DFT results

Task: estimate the GAM result for a S atom occupying a N lattice site (S_N) (next to 1 Hf and 5 Ti) in ordered Hf₀.₅Ti₂.₅N₂ in P1̄ (1 in every 12 substituted).
Answer: density of states within about 0.4 eV of the Fermi energy 0.610 states/eV per atom

Task: estimate the r²SCAN result for Gd₂O₂Te (101) in I4/mmm (3.7 Å slab).
Answer: γ_surf 0.83 J/m^2

Task: estimate the HSE result for Ba₄PdZn₃ in Pmm2.
Answer: density of states within about 0.4 eV of the Fermi energy 0.703 states/eV per atom

Q: What does MS1 give for Sc₅SiSe₄ in I4/m (remark: doubtful: it includes the strain energy of another functional's geometry)?
A: The ΔHf is -1.51 eV/atom.

Task: estimate the rVV10 result for an ultrathin sheet of NiTa₂F₁₂ in P1̄ (1-layer slab).
Answer: electron affinity χ 6.25 eV

Task: estimate the HSE03 result for a neutral vacancy on the Au sublattice (V_Au) in TiAuAl₂ in P4/mmm (supercell of 32 atoms).
Answer: density of states within about 0.4 eV of the Fermi energy 0.460 states/eV per atom

Task: estimate the GGA-PBEsol result for a neutral Sn antisite on the Mg site (Sn_Mg) (next to 1 Ga, 10 Mg and 1 Sn) in Mg₁₄GaSn in P6̄m2 (vs. pure elements, 32 atoms/cell).
Answer: formation enthalpy -0.35 eV

Task: estimate the HSE result for CsPrS₂ in P6₃/mmc.
Answer: maximum spin magnetic moment on a single atom 2.030 μ_B

Task: estimate the r²SCAN result for an In atom occupying a Hg lattice site (In_Hg) in Cd₂HgS₃ in P1 (1 in every 6 substituted).
Answer: cell parameter a 5.909 Å, b lattice parameter 7.239 Å, cell parameter along the c axis 8.362 Å, average of the 4 shortest interatomic distances from the doping site 2.505 Å and ΔV_atom/V_atom 0.875 %

Task: estimate the HSE result for TiNbCo₆ in Fm3̄m.
Answer: density of states within about 0.4 eV of the Fermi energy 0.302 states/eV per atom

Task: estimate the vdW-DF3-opt1 result for a Bi atom occupying a Zr lattice site (Bi_Zr) (8-fold site) in Mn5Si3-type Zr₅Si₃ in P6₃/mcm (3.33% Bi substitution).
Answer: density of states within about 0.4 eV of the Fermi energy 0.586 states/eV per atom

Task: estimate the r²SCAN result for a thin film exposing the (100) face of W₃Al₈ (~13 Å thick ({320} of the parent tetragonal lattice)).
Answer: work function 4.17 eV